- Si0.5Ge0.5(100)-(2×1), with one Cl on each dimer atom, etch step (*Ge)(*Si)SiCl2 + HCl(g) → (*Ge)SiCl3 + *SiH (HCl breaking the Si-Si back bond; once the site has reacted with 1 HCl), 1.22 nm² cell: r2SCAN+rVV10 (remark: includes the strain of a crowded layer; one random arrangement of the alloy; other bonds change too) length of the new Si-Cl bond in the product 2.04 Å, length of the new Si-H bond in the product 1.48 Å